DFT results

When Si(111), H-capped at every top Si atom, with Cl in place of 5.2 H per nm² (surface area of 1.15 nm² per cell) is calculated with r²SCAN+rVV10 (remark: this method missed its lab check on level shifts), the vacuum potential energy step change from the unmodified surface, relative to the deep-slab potential is 0.90 eV. When hydroxylated monoclinic HfO2(001), with 7.6 bridging OH per nm², after adsorbing 5.7 HF per nm² (1.05 nm² cell) is calculated with rev-vdW-DF2//r²SCAN+rVV10 (remark: a rebuilt layer, which a real surface needn't reach), the vacuum potential energy step change from the unmodified surface, relative to the deep-slab potential is -0.29 eV.